Calculated properties

According to DFT (r2SCAN), a neutral Br vacancy in a sheet of TiPBr (supercell size: 36 atoms, reference: pure elements) has a ΔE$_f$ of 2.79 eV. According to DFT (PBE), a neutral Mo vacancy (site 2 of 4) in Mo4S7Se (space group Pm) (24-atom cell, from the pure elements) (remark: doubtful: it includes the strain energy of another functional's geometry) has a ΔE$_f$ of 5.65 eV.